Calculated properties

| Formula | Case | Method | Remark | Result |
|---|---|---|---|---|
| interstitial O near the interface of Al2O3 on cation-terminated In0.5Ga0.5As(001) | 0.7 Å into the In0.5Ga0.5As from interface 2, the lower cation-terminated (001) face of In0.5Ga0.5As against Al2O3, bonded to 1 Al + 1 Ga + 1 In at charge 0, bonded to 1 Al + 1 Ga at charge -2, Fermi level at the VBM of In0.5Ga0.5As, against O2 molecules | DFT-r2SCAN | one site in one model; the defect moves or rebonds away from this site; not checked against measurements | defect formation energy E_f for q = 0 -1.40 eV; defect formation energy E_f for q = -1 -0.44 eV |
| amorphous Ga-Zn-O with Ga:Zn = 1:5 | Zn atom (neighbours O at 1.90, 1.97 and 2.06 Å; H at 1.63 Å; nearest metal Zn at 2.83 Å; 1.63 Å from the defect) at an O vacancy holding one H (charge +1; as H on metal; the missing O was bonded to 1 Ga and 2 Zn; nearest metals Zn at 1.7 Å, Zn at 1.9 Å, Ga at 2.4 Å, Zn at 2.8 Å and Zn at 2.8 Å) | LAK ΔSCF on r2SCAN geometries | not checked against measurements; a learned potential made the glass; without the cell's charged background, about 0.2 eV higher per unit of positive charge | Zn 2p core-level binding energy shift relative to the Zn average in the defect-free film 0.48 eV |
| restructured, hydroxylated tetragonal-phase SrTiO3(001) slab, SrO-terminated, with OH bridging pairs of Sr and lattice OH, with 1.7 HF per square nanometre adsorbed | 1.21 nm² cell | r2SCAN+rVV10 | - | ⟨q_Bader⟩, added H, CN_O = 1 0.63 e; mean bonded H-O interatomic distance, added H attached to 1 O 0.998 Å |
| single Co adatom on the Al(111) surface whose outermost layer is one-quarter Cu | - | r2SCAN+rVV10 | a lower site may have been missed; functionals disagree on its spin; the added element's arrangement is assumed | adatom–Al bond length (shortest) at the lowest-barrier diffusion transition state 2.30 Å; elevation above the unadsorbed surface's outermost atom at the activated state of the easiest hop 1.36 Å; magnitude of the adatom's Hirshfeld magnetic moment (spin only) at the easiest hop's transition state 1.77 μ_B |
| adsorbed SiH2CH3 on the Ni/Si-terminated (111) surface of NiSi at a cyclopentadienyl precoverage of 1.9 nm⁻² | 1.54 nm² cell | optB88-vdW//rev-vdW-DF2 | the same calculation in rev-vdW-DF2 missed its lab check on clean surfaces; the clean surface's cell may differ in width | coverage-induced change in adsorption energy from the clean surface (positive if weaker) -0.08 eV |
| water attack facilitated by H3PO4(aq) on the SiN_x model cluster Si(NH2)2F-NH2 with rupture of the Si–N bond | 3 further explicit waters, etchant at 1 mol/L, an alternative to the lowest path found, associative path | PBE0-D3(BJ)/SMD//B3LYP-D4 | this method missed its lab check; ωB97M-V's Si-N barriers are far below those from measured etch rates | ΔG‡ at 25 °C (maximum rise in G from the reactants or any prior minimum) 56.9 kJ mol⁻¹ |
| the gas-phase abstraction Ga(CH3)3 + Br → Ga(CH2)(CH3)2 + HBr | - | r2SCAN-D4//ωB97X-D3(BJ) | the same calculation in ωB97M-V missed its lab check on activation energies; the saddle lies below the separated products | enthalpy of activation at 298 K (doublet pathway, from separated reactants) 14.0 kJ mol⁻¹ |
| amorphous InGaZnO_x (In/Ga/Zn molar ratio 4/1/1) | O atom (bonded to 1 In, 1 Ga and 1 Zn; 2.83 Å from the defect) at an O vacancy holding two H (charge +2; as one H on metal and a hydroxyl; the missing O was bonded to 3 In and 1 Zn; nearest metals In at 2.1 Å, In at 2.3 Å, Zn at 2.3 Å, In at 2.6 Å and Ga at 3.3 Å) | DFT-r2SCAN | not checked against measurements; a learned potential made the glass; without the cell's charged background, about 0.2 eV higher per unit of positive charge; with the core hole its sign may differ | initial-state O 1s core-level binding energy shift relative to the O average in the defect-free film 0.71 eV; initial-state O 1s core-level binding energy shift relative to the same atom in the defect-free structure 0.42 eV |